ωB97X-D3(BJ) gives gaseous CrO2Et2⁻ (doublet, anion of: diethyldioxochromium) a Hirshfeld charge on Cr of 0.54 e, a Hirshfeld charge q(O) per atom of -0.48 e, a sum of Hirshfeld atomic charges within each ethyl group of -0.29 e, a spin population (Hirshfeld) of the chromium atom of 1.04, a Hirshfeld spin on each O of -0.04 and a Hirshfeld spin population on each ethyl ligand of 0.01.